Simulation summary

LAK with a full core hole on r2SCAN geometries run on amorphous-phase In₂O₃, O atom (neighbours In at 2.15 Å (which has 6 O), In at 2.20 Å (5 O), In at 2.25 Å (6 O), In at 2.28 Å (6 O)), quenched, defect-free, sample ID 6, 1 eV broadening applied, energy calibrant: measured ZnO peak (remark: not checked against measurements; a learned potential made the glass) finished: O K-edge absorption cross section at the 1st of 4 peaks = 1.12 Mb, O K-edge absorption cross section at the 2nd of 4 peaks = 0.56 Mb, O K-edge NEXAFS cross section at the 3rd of 4 maxima = 0.62 Mb, O K-edge XAS peak cross-section (peak 4 of 4) = 0.46 Mb
rev-vdW-DF2 run on CH₃CH(CH₃)NCCH₂ on η2-CuAl(001) with mixed Al/Cu termination (cell axes ordered b < c < a) finished: d_min(C–Al), adsorbate C to surface Al = 2.06 Å, d_min(N–Al), adsorbate N to surface Al = 1.96 Å, d_max(C-C) within the adsorbate = 1.53 Å, longest intra-adsorbate C-N bond length = 1.49 Å